| compound | symmetry | case | method | specific surface energy [J m-2] |
|---|---|---|---|---|
| NaMnInF6 (100) surface | P42nm | - | r2SCAN+U | 0.7 |
| Mg2SbN | P63/mmc | (10-10) surface | r2SCAN | 0.9 |
| BiGe2O6 (10-12) surface | P-31m | - | r2SCAN+rVV10 | 1.0 |
| ScWN3 (11-20) surface | R3c | - | r2SCAN | 1.6 |